Computed values

Compound; Space group; Functional; Theoretical bandgap [eV]
UON; P4/nmm; HSE; 1.19